| Crystal | Symmetry | Case | Functional | Result | experiment |
|---|---|---|---|---|---|
| orthorhombic DyPtAu | Cmcm | - | r2SCAN | bulk modulus 129 GPa | - |
| Cu3(SeO3)2F2 | C2/m | - | r²SCAN+U+rVV10 | net magnetic moment 0.0 μB per atom | - |
| triclinic YGe3N3 | P1 | - | r2SCAN | calculated band gap 0.6 eV | - |
| CdSnMo2O6 | R3 | - | r²SCAN+U | net magnetic moment 0.0 μB per atom | - |
| TlSbO3 | R-3 | - | r2SCAN | net magnetic moment 0.0 μB per atom | - |
| half-Heusler LiMgBi | F-43m | - | r²SCAN+rVV10 | density 5.18 g/cm³; energy above competing phases -78 meV/atom; cohesive energy 2.52 eV/atom | - |
| monoclinic TiRuS3 | Pc | - | r²SCAN+rVV10 | net magnetic moment 0.0 μB per atom | - |
| tetragonal AgTiF6 | P4/m | - | HSE06 | calculated band gap 2.6 eV | - |
| TiN | F-43m | (110) surface | r2SCAN | work function 3.4 eV | TiN (Fm-3m): work function 4.7 eV |
| rhombohedral HgVO3 | R-3c | - | r2SCAN | volume 11 Å³ per atom | - |
| hexagonal LaCo2Cu3 | P6/mmm | - | r2SCAN | volume 15 Å³ per atom | - |
| monoclinic SnNbSe4 | P2/m | - | optB86b-vdW | density 6.12 g/cm³; states at Fermi level 0.14 per eV per atom | - |
| rhombohedral InI3 | R-3 | - | HSEsol | formation energy -0.6 eV per atom | InI3 (P21/c): formation enthalpy -238 kJ/mol, or -0.6167 eV/atom (298 K) |
| monoclinic V2Te3 | C2/m | double counting: fixed, bands: pbesol, kelvin: 600 | PBEsol+DMFT at 600 K with a fixed double counting, paramagnetic | paramagnet's gap by DMFT 0.0 eV; paramagnet's largest lasting local moment along one axis by DMFT 2.55 μB; largest instantaneous local moment along one axis by DMFT 2.88 μB | - |
| orthorhombic Sr4CuO5 | Pmmn | - | r2SCAN | net magnetic moment 0.0 μB per atom | - |
| cubic Ti4Mn3Fe | Im-3m | - | r2SCAN | volume 14 Å³ per atom | - |